DFT results

At the r2SCAN meta-GGA level, tetragonal Sc2Cu3Au (space group P4mm) shows an elastic modulus c11 of 145 GPa, an elastic modulus c12 of 103 GPa, an elastic modulus c13 of 89.1 GPa, an elastic modulus c33 of 204 GPa, an elastic modulus c44 of 45.3 GPa and an elastic modulus c66 of 95.9 GPa. According to r2SCAN meta-GGA, monoclinic Ir3Te4Se2 (space group C2/m) has an elastic modulus c46 of 5.2 GPa. At the r²SCAN+rVV10 level, rhombohedral LaGaTe2 (space group R-3m) shows an elastic modulus c11 of 57.1 GPa, an elastic modulus c12 of 14.2 GPa, an elastic modulus c13 of 24.2 GPa, an elastic modulus c33 of 50.9 GPa, an elastic modulus c44 of 31.1 GPa and an elastic modulus c14 of 13.3 GPa. According to r2SCAN meta-GGA, cubic Zr6CuZn (space group Pm-3) has an elastic modulus c11 of 188 GPa, an elastic modulus c12 of 59.5 GPa and an elastic modulus c44 of 35.1 GPa. According to r²SCAN+rVV10, monoclinic Ca6Sb2AsP (space group P21/c) has an elastic modulus c46 of -0.6 GPa. At the r2SCAN meta-GGA level, orthorhombic MgF2 (space group Imma) shows an elastic modulus c11 of 123 GPa, an elastic modulus c12 of 30.2 GPa, an elastic modulus c13 of 32.9 GPa, an elastic modulus c22 of 89.2 GPa, an elastic modulus c23 of 58.4 GPa and an elastic modulus c33 of 55.4 GPa. According to r²SCAN+rVV10, K2As3 (space group Fmmm) has an elastic modulus c11 of 24.3 GPa, an elastic modulus c12 of 15.7 GPa, an elastic modulus c13 of 8.0 GPa, an elastic modulus c22 of 41.0 GPa, an elastic modulus c23 of 11.8 GPa and an elastic modulus c33 of 31.1 GPa. At the r2SCAN meta-GGA level, monoclinic BaBiO2F (space group P21/m) shows an elastic modulus c44 of 21.0 GPa, an elastic modulus c55 of 10.0 GPa, an elastic modulus c66 of 16.4 GPa, an elastic modulus c15 of -4.9 GPa, an elastic modulus c25 of -4.2 GPa and an elastic modulus c35 of -12.1 GPa. At the r2SCAN meta-GGA level, cubic ScCoRuAl (space group F-43m) shows an elastic modulus c11 of 235 GPa, an elastic modulus c12 of 79.1 GPa and an elastic modulus c44 of 61.3 GPa. According to r2SCAN meta-GGA, orthorhombic Nd2TiO5 has an elastic modulus c44 of 80.9 GPa, an elastic modulus c55 of 55.9 GPa and an elastic modulus c66 of 68.6 GPa. At the r²SCAN+rVV10 level, Hg3TeSe2 (space group Cc) shows an elastic modulus c44 of 11.1 GPa, an elastic modulus c55 of 10.8 GPa, an elastic modulus c66 of 15.5 GPa, an elastic modulus c15 of 6.2 GPa, an elastic modulus c25 of -5.9 GPa and an elastic modulus c35 of -0.3 GPa. At the r2SCAN meta-GGA level, tetragonal Sc3MgZr2 (space group P4/mmm) shows an elastic modulus c11 of 115 GPa, an elastic modulus c12 of 22.1 GPa, an elastic modulus c13 of 48.9 GPa, an elastic modulus c33 of 81.0 GPa, an elastic modulus c44 of 46.5 GPa and an elastic modulus c66 of 15.1 GPa. According to r²SCAN+rVV10, monoclinic VTe3 (space group P21/c) has an elastic modulus c44 of 29.8 GPa, an elastic modulus c55 of 20.7 GPa, an elastic modulus c66 of 13.5 GPa, an elastic modulus c15 of -8.1 GPa, an elastic modulus c25 of -6.8 GPa and an elastic modulus c35 of -15.0 GPa. According to r²SCAN+U, monoclinic Fe2TiO4 (space group C2/c) has an elastic modulus c11 of 194 GPa, an elastic modulus c12 of 139 GPa, an elastic modulus c13 of 160 GPa, an elastic modulus c22 of 236 GPa, an elastic modulus c23 of 129 GPa and an elastic modulus c33 of 197 GPa. At the r²SCAN+rVV10 level, trigonal Ca2SnSe3 (space group P-3m1) shows an elastic modulus c11 of 93.8 GPa, an elastic modulus c12 of 27.3 GPa, an elastic modulus c13 of 38.6 GPa, an elastic modulus c33 of 89.9 GPa, an elastic modulus c44 of 45.2 GPa and an elastic modulus c14 of 14.6 GPa. At the r²SCAN+rVV10 level, C5H9LiO2 (space group P21/c) shows an elastic modulus c44 of 7.7 GPa, an elastic modulus c55 of 5.7 GPa, an elastic modulus c66 of 7.0 GPa, an elastic modulus c15 of -4.0 GPa, an elastic modulus c25 of -0.3 GPa and an elastic modulus c35 of 0.0 GPa. According to r²SCAN+rVV10, triclinic C6H12N5NaO5 (space group P-1) has an elastic modulus c44 of 3.9 GPa, an elastic modulus c55 of 19.4 GPa, an elastic modulus c66 of 5.0 GPa, an elastic modulus c14 of -7.1 GPa, an elastic modulus c15 of -2.1 GPa and an elastic modulus c16 of -0.3 GPa. According to r²SCAN+rVV10, monoclinic BaGeSiS4 (space group P21/m) has an elastic modulus c46 of 4.4 GPa. According to r²SCAN+U, rhombohedral ZnCr2TiO6 (space group R3) has an elastic modulus c11 of 361 GPa, an elastic modulus c12 of 168 GPa, an elastic modulus c13 of 142 GPa, an elastic modulus c33 of 303 GPa, an elastic modulus c44 of 91.2 GPa and an elastic modulus c14 of 4.0 GPa. At the r2SCAN meta-GGA level, monoclinic BaPt2Sn2 (space group P21/m) shows an elastic modulus c46 of -8.7 GPa. According to r2SCAN meta-GGA, orthorhombic CaCrO4 (space group Cmcm) has an elastic modulus c11 of 118 GPa, an elastic modulus c12 of 29.6 GPa, an elastic modulus c13 of 17.4 GPa, an elastic modulus c22 of 129 GPa, an elastic modulus c23 of 36.8 GPa and an elastic modulus c33 of 154 GPa. According to r2SCAN meta-GGA, hexagonal Ti3Co2In3 (space group P-62m) has an elastic modulus c11 of 225 GPa, an elastic modulus c12 of 81.0 GPa, an elastic modulus c13 of 69.4 GPa, an elastic modulus c33 of 206 GPa and an elastic modulus c44 of 74.4 GPa. According to r2SCAN meta-GGA, Zn2SnGeAs4 (space group I-4) has an elastic modulus c11 of 101 GPa, an elastic modulus c12 of 47.8 GPa, an elastic modulus c13 of 48.2 GPa, an elastic modulus c33 of 102 GPa, an elastic modulus c44 of 51.1 GPa and an elastic modulus c66 of 50.3 GPa. At the r2SCAN meta-GGA level, LaRhIn2 (space group Cmcm) shows an elastic modulus c11 of 123 GPa, an elastic modulus c12 of 50.4 GPa, an elastic modulus c13 of 81.4 GPa, an elastic modulus c22 of 126 GPa, an elastic modulus c23 of 61.9 GPa and an elastic modulus c33 of 95.3 GPa. At the r2SCAN meta-GGA level, monoclinic CaCuSbSe3 (space group P21/m) shows an elastic modulus c11 of 58.6 GPa, an elastic modulus c12 of 27.6 GPa, an elastic modulus c13 of 39.9 GPa, an elastic modulus c22 of 106 GPa, an elastic modulus c23 of 26.3 GPa and an elastic modulus c33 of 72.1 GPa. At the r2SCAN meta-GGA level, La3Ru4Ga4 (space group I-43m) shows an elastic modulus c11 of 153 GPa, an elastic modulus c12 of 88.5 GPa and an elastic modulus c44 of 44.3 GPa. According to r2SCAN meta-GGA, TiCuGaGe (space group P4/nmm) has an elastic modulus c11 of 214 GPa, an elastic modulus c12 of 101 GPa, an elastic modulus c13 of 76.2 GPa, an elastic modulus c33 of 184 GPa, an elastic modulus c44 of 74.9 GPa and an elastic modulus c66 of 107 GPa. At the r2SCAN meta-GGA level, orthorhombic Ca6PdZn5 (space group Cmmm) shows an elastic modulus c11 of 73.4 GPa, an elastic modulus c12 of 17.0 GPa, an elastic modulus c13 of 28.8 GPa, an elastic modulus c22 of 72.1 GPa, an elastic modulus c23 of 29.5 GPa and an elastic modulus c33 of 61.2 GPa. At the r2SCAN meta-GGA level, orthorhombic Ba2Ag3In2 (space group Cmcm) shows an elastic modulus c11 of 64.1 GPa, an elastic modulus c12 of 27.3 GPa, an elastic modulus c13 of 35.8 GPa, an elastic modulus c22 of 64.7 GPa, an elastic modulus c23 of 23.6 GPa and an elastic modulus c33 of 62.2 GPa. According to r2SCAN meta-GGA, monoclinic Sr2Ag2In (space group C2/c) has an elastic modulus c11 of 60.1 GPa, an elastic modulus c12 of 25.4 GPa, an elastic modulus c13 of 34.2 GPa, an elastic modulus c22 of 61.5 GPa, an elastic modulus c23 of 29.9 GPa and an elastic modulus c33 of 61.6 GPa. According to r2SCAN meta-GGA, monoclinic Y3Ru2Ga4 (space group C2/m) has an elastic modulus c46 of 8.3 GPa. At the r2SCAN meta-GGA level, Ca2NiPdZn (space group Imm2) shows an elastic modulus c44 of 22.9 GPa, an elastic modulus c55 of 42.4 GPa and an elastic modulus c66 of 25.8 GPa.